Simulation summary

Task: estimate the DFT-HSE06 result for the vacancy-Zr pair (VN–ZrAl) in AlN (charge +1, spin 1/2, about Cs symmetry, nucleus: Al with 4 N at 1.88 to 1.96 Å, 4.75 Å from the atom with the most spin).
Answer: aluminum-27 nuclear quadrupole coupling eQV_zz/h 6.52 MHz, quadrupole asymmetry parameter 0.11, Voronoi spin population of the atom 0.006 electrons, atomic s spin population ρ$_s$ (PAW sphere) 0.001 electrons, p-orbital spin population in the atom's PAW sphere 0.002 electrons and d-orbital spin population in the atom's PAW sphere 0.001 electrons

Q: What does r2SCAN+rVV10 give for the reaction Si-O + H2S → Si-SH + H-O of one molecule with one Si-O bond in amorphous-phase Si$_2$N$_2$O (at one 1.64 Å bond picked as typical, with the attacked Si bonded to 1 O and 3 N, and the leaving O to 2 Si at an angle of 133° to the bond, before the molecule comes) (remark: a learned potential made the glass)?
A: The net Bader charge of the silicon atom under attack is 3.12 e and the net Bader charge on the departing O is -1.64 e.

Task: estimate the PBEsol ΔSCF on r2SCAN+rVV10 geometries result for a C atom (in a molecule with no bond to the surface; bonded to N and 3 C; one of 2 alike) of intact adsorbed SiH2(NHtBu)2 on hydroxylated α-Al$_2$O$_3$ (0001) facet with bridge-bonded OH at a surface concentration of 15.3/nm² (coverage 0.73 per nm²) (remark: its lab check passed, but had no case like this).
Answer: E$_B$(C 1s) (adsorbate-free surface E$_{vac}$ = 0, calibrated to one experimental line) 290.71 eV

Q: What does rev-vdW-DF2 give for AlI3 adsorbed on Al-terminated γ-TiAl(110) precovered with 17.5 Al per nm² (1.37 nm² cell) (remark: this method missed its lab check on clean surfaces)?
A: The adsorbate binding energy (negative = attractive) is -1.80 eV.